{"formula": "antiperovskite Sr3GeO", "sg": "#62", "xc": "r²SCAN", "formation enthalpy [eV/atom]": -1.60}